Simulation summary

We ran r²SCAN on Hf2ZrNi (Pnma) and found that its volume per atom is 20 Å^3/atom.
We ran HSE06 on a (010)-oriented film of magnesium cadmium sulfide Mg5CdS6 (thickness ≈ 11 Å, indexed as {110} in the underlying cubic cell) and found that its calculated Eg^dir is 2.441 eV.
We ran r²SCAN on the cesium rhenium selenide Cs4Re6Se13 (C2/c, #15) and found that its lattice parameter a is 10.49 Å, its lattice constant b is 17.97 Å, its unit-cell parameter c is 14.35 Å and its β (conventional cell) is 101.0 °.
When a neutral Se vacancy (site 3 of 3) in Zn8S5Se3 (R3m, #160) (48-atom supercell, referenced to the pure elements) is calculated with PBEsol, the formation energy E_f is 3.3 eV.
When a (010)-oriented Mg2GeSiO6 surface (P2_1/c, #14) (10.1 Å thick film) is calculated with r2SCAN+rVV10, the surface energy per unit area is 1.8 J/m2.
We ran PET-OMAD-S (machine-learned potential) on the calcium magnesium zinc selenide CaMgZn2Se4 (Amm2, #38) and found that its formation energy is -1.0 eV/atom.
We ran r²SCAN on a (110)-oriented surface of strontium ruthenium oxide Sr2Ru3O8 (C2/m, #12) (10.8 Å thick film) and found that its avg. NN distance rNN is 2.006 Å, its separation of the film's two opposite outermost atomic planes is 9.624 Å and its shortest interatomic contact is 1.778 Å.
We ran r²SCAN on P substituting for As (site 1 of 7) in InAl7As7Sb (Cm) (1 in 21) and found that its lattice parameter a is 13.52 Å, its lattice constant b is 4.090 Å, its unit-cell parameter c is 14.19 Å, its mean dopant–neighbour distance over the 4 closest atoms is 2.413 Å and its change in average atomic volume is -0.451 %.